## bare wurtzite ZnO(10-10) surface, surface Zn atom (bonded to 3 O, and to N of the adsorbate; 0.1 Å above the adsorbate-free surface's top heavy atom; one of 2 alike) beside the adsorbed product of the step N2H4 → NHNH2* + H* (N2H4 dissociates at a bond to H), coverage 0.75 per nm²
PBEsol ΔSCF on r²SCAN+rVV10 geometries results
remark: the product may have lower forms
core-level Zn 2p3/2 binding-energy shift (relative to the substrate's own line): 0.08 eV